DFT results

otherwise H-covered Si(001)-2×1 with unrebonded SB steps, reaction GaCl3(g) → GaCl2* + Cl* (dissociative adsorption) at two neighbouring atoms of a step's edge (bare Si and bare Si), 4.73 nm² cell by r2SCAN+rVV10 → length of the new Ga-Si bond in the product 2.40 Å, length of the new Cl-Si bond in the product 2.08 Å